Calculated properties

At the r2SCAN+rVV10 level, LiMgBrCl2 [P2_1/m, no. 11] shows a nearest-neighbour bond length d(Li–Cl) of 2.39 angstrom, a nearest-neighbour bond length d(Mg–Cl) of 2.45 angstrom and a nearest-neighbour bond length d(Li–Br) of 2.66 angstrom.
According to r2SCAN+U, MnGaRuO6 [P4_2nm, no. 102] has a nearest-neighbour bond length d(Mn–O) of 1.88 angstrom, a nearest-neighbour bond length d(Ru–O) of 1.93 angstrom and a nearest-neighbour bond length d(Ga–O) of 1.94 angstrom.